bilayer with PtSeTe on top of MoSTe / r2SCAN+rVV10 / E_bind: 15.7 meV/Å² / interlayer spacing: 3.93 Å / interface dipole: 0.118 eV
bilayer with SnS on top of InSe / r2SCAN+rVV10 / E_bind: 15.2 meV/Å² / interlayer spacing: 3.39 Å / interface dipole: -0.0324 eV
bilayer with In2Se3-oct on top of BiI₃ / r2SCAN+rVV10 / E_bind: 10.6 meV/Å² / interlayer spacing: 3.59 Å / interface dipole: 0.0908 eV
GaS on Sb2Te2Se / r2SCAN+rVV10 / E_bind: 13.4 meV/Å² / interlayer spacing: 3.60 Å / interface dipole: -0.0107 eV